First-principles data

Q³ α-cristobalite SiO2(101) surface (4.9 SiOH nm⁻²), gain peak (mostly the umbrella of CH3 bonded to Al) in the infrared difference spectrum (after less before, reacting groups only, field normal to the surface, 20 cm-1 line width) of the step Hf-O-H* + AlMe3 → Hf-O-AlMe2* + CH4 (earlier: HfCl4 binds at O-H and loses Cl as HCl, then H2O replaces the grafted group's Cl with OH, releasing HCl (three times)), in-plane cell area of 1.6 nm² by r2SCAN+rVV10 (remark: such values missed their lab check in r2SCAN+rVV10; the product may have lower forms) → harmonic wavenumber 1213 1/cm